DFT results

Crystal	Space group	System	Theory	Remark	Result
Al3Ni2	P-3m1	Ti impurity, chemical potentials bounded by the elemental phases or spontaneous vacancy formation, competing compounds not considered	r2SCAN	this method missed its lab check; this route is in doubt	activation energy for Ni-vacancy-mediated diffusion at equilibrium under Ni-rich conditions, referenced to the most stable site 6.67 eV; activation energy for Al-vacancy-mediated diffusion at equilibrium under Ni-rich conditions, referenced to the most stable site 2.85 eV; activation energy for Ni-vacancy-mediated diffusion at equilibrium under Al-rich conditions, referenced to the most stable site 2.41 eV; activation energy for Al-vacancy-mediated diffusion at equilibrium under Al-rich conditions, referenced to the most stable site 3.92 eV
Ni3Si	Pm-3m	Zn impurity, chemical potentials bounded by the elemental phases or spontaneous vacancy formation, competing compounds not considered	r2SCAN	this method missed its lab check; this route is in doubt	activation energy for Ni-vacancy-mediated diffusion at equilibrium under Ni-rich conditions, referenced to the most stable site 3.34 eV; activation energy for Ni-vacancy-mediated diffusion at equilibrium under Si-rich conditions, referenced to the most stable site 1.95 eV